Computed values

- FeIr₉Cu₂ in P4/mmm: DFT (PBEsol) (remark: doubtful) magnetic moment 0.22 μB/atom